First-principles data

compound & system & method & remark & F binding energy relative to interstitial F 4.0 Å into a-HfO₂, positive if bound, EF at the VBM of a-InGa₃Zn₂O₈ [eV] & F dissociation energy to interstitial F 4.0 Å into a-HfO₂, EF at mid-gap of a-InGa₃Zn₂O₈ [eV] & EB, positive when bound, relative to interstitial F 4.0 Å deep in amorphous HfO₂, EF = E_CBM of amorphous InGa₃Zn₂O₈ [eV] \\
\hline
an O vacancy with added F near the interface of amorphous HfO2 on amorphous InGa3Zn2O8 & 2.0 Å into the amorphous HfO2 from interface 1 & HSE06 & one site in one model; includes a wider rearrangement of the stack; a lower structure may be missing; not checked against measurements & -2.65 & 0.21 & 0.39 \\